Simulation summary

crystal & symmetry & case & functional & remark & calculated bandgap energy [eV] & experiment \\
\hline
Co2 Pd1 Pt5 & I4/mmm & - & HISS & - & 0.0 & - \\
MgZnO2 & P-4m2 & at 15 GPa & DFT-HSE06 & - & 4.0 & Mg0.5Zn0.5O (alloy): band gap 4.5 eV (film) \\
S3 Te2 Zn5 & R3m & - & DFT-PBEsol & - & 0.2 & - \\
BaNi2Pb2O7 & I4/mmm & - & HISS & not the ground state; doubtful & 1.7 & - \\